{"compound": "AlHCl2/NiAl(100) (Al-terminated)", "method": "r²SCAN+rVV10//rev-vdW-DF2", "remark": "the same calculation in rev-vdW-DF2 missed its lab check on binding energies", "free energy of adsorption with harmonic vibrational contributions at 200 °C and 10 Pa [eV]": -1.47, "free energy of adsorption with harmonic vibrational contributions at 300 °C and 10 Pa [eV]": -1.22, "free energy of adsorption with harmonic vibrational contributions at 400 °C and 10 Pa [eV]": -0.96}
{"compound": "SiCl4 adsorbed on the Rh(100) surface", "method": "optB88-vdW//rev-vdW-DF2", "remark": "the same calculation in rev-vdW-DF2 missed its lab check on binding energies", "free energy of adsorption with harmonic vibrational contributions at 200 °C and 10 Pa [eV]": 0.46, "free energy of adsorption with harmonic vibrational contributions at 300 °C and 10 Pa [eV]": 0.69, "free energy of adsorption with harmonic vibrational contributions at 400 °C and 10 Pa [eV]": 0.92}
{"compound": "CH3NH2/Ni2Al3(10-11) (Al-terminated)", "method": "RPBE//rev-vdW-DF2", "remark": "the same calculation in rev-vdW-DF2 missed its lab check on binding energies", "free energy of adsorption with harmonic vibrational contributions at 200 °C and 10 Pa [eV]": 0.44, "free energy of adsorption with harmonic vibrational contributions at 300 °C and 10 Pa [eV]": 0.68, "free energy of adsorption with harmonic vibrational contributions at 400 °C and 10 Pa [eV]": 0.92}
{"compound": "Al(CH3)2Cl adsorbate on Al/Cu-terminated θ-phase CuAl2(101)", "method": "RPBE//rev-vdW-DF2", "remark": "the same calculation in rev-vdW-DF2 missed its lab check on binding energies", "free energy of adsorption with harmonic vibrational contributions at 200 °C and 10 Pa [eV]": 0.81, "free energy of adsorption with harmonic vibrational contributions at 300 °C and 10 Pa [eV]": 1.07, "free energy of adsorption with harmonic vibrational contributions at 400 °C and 10 Pa [eV]": 1.32}
{"compound": "SiHCl3 adsorbate on the Si-terminated (021) surface of ZrSi2 (axis setting c < a < b)", "method": "optB88-vdW//rev-vdW-DF2", "remark": "the same calculation in rev-vdW-DF2 missed its lab check on binding energies", "free energy of adsorption with harmonic vibrational contributions at 200 °C and 10 Pa [eV]": 0.71, "free energy of adsorption with harmonic vibrational contributions at 300 °C and 10 Pa [eV]": 0.95, "free energy of adsorption with harmonic vibrational contributions at 400 °C and 10 Pa [eV]": 1.18}
{"compound": "cyclo[CHCHCHCHCHCHCHCH] adsorbed on Al/Cu-terminated η2-CuAl(001) (axes b < c < a)", "method": "optB88-vdW//rev-vdW-DF2", "remark": "the same calculation in rev-vdW-DF2 missed its lab check on binding energies", "free energy of adsorption with harmonic vibrational contributions at 200 °C and 10 Pa [eV]": -1.19, "free energy of adsorption with harmonic vibrational contributions at 300 °C and 10 Pa [eV]": -0.91, "free energy of adsorption with harmonic vibrational contributions at 400 °C and 10 Pa [eV]": -0.64}
{"compound": "CH3CHCH2 adsorbed on the Ir(100) surface", "method": "rev-vdW-DF2", "remark": "this method missed its lab check on binding energies", "free energy of adsorption with harmonic vibrational contributions at 200 °C and 10 Pa [eV]": -0.38, "free energy of adsorption with harmonic vibrational contributions at 300 °C and 10 Pa [eV]": -0.11, "free energy of adsorption with harmonic vibrational contributions at 400 °C and 10 Pa [eV]": 0.15}
{"compound": "CH3CH(CH3)CH(CH3)CH3 adsorbed on Al/Ru-terminated RuAl(110)", "method": "r²SCAN+rVV10//rev-vdW-DF2", "remark": "the same calculation in rev-vdW-DF2 missed its lab check on binding energies; the slab's lower magnetic state isn't used", "free energy of adsorption with harmonic vibrational contributions at 200 °C and 10 Pa [eV]": 0.31, "free energy of adsorption with harmonic vibrational contributions at 300 °C and 10 Pa [eV]": 0.56, "free energy of adsorption with harmonic vibrational contributions at 400 °C and 10 Pa [eV]": 0.81}